Computed values

Within LDA, ordered Nb₃Sn₀.₂₅Ge₀.₇₅ [Fm3̄] is found to have a calculated density of 9.04 g/cm3, a formation energy ΔE_cp relative to the most competing phases of 31 meV per atom and an electronic density of states at the Fermi level N(E_F) of 1.43 per eV per atom. In experiments on BaAu2SnS4 (orthorhombic, C2221), the density is 6.34 g/cm³ (calculated from lattice parameters). BaAu₂SnS₄ [I222] was studied in r²SCAN+rVV10, where its calculated density equals 6.23 g/cm3, its formation energy ΔE_cp relative to the most competing phases equals 24 meV per atom and its cohesive energy equals 4.07 eV/atom. SrMg(TeO₃)₂ [Pnma] was studied in r²SCAN, where its calculated density equals 4.64 g/cm3, its formation energy ΔE_cp relative to the most competing phases equals 39 meV per atom and its cohesive energy equals 4.49 eV/atom. Within r²SCAN+U, CrTi₂V₂O₈ [Pc] is found to have a calculated density of 4.73 g/cm3 and a formation energy ΔE_cp relative to the most competing phases of 37 meV per atom.